First-principles data

According to r2SCAN+rVV10, monoclinic Pr2OCl3 (C2/m) (remark: 4f levels left out) has an energy above the convex hull of 24 meV per atom and a D_calc of 4.57 g/cm^3.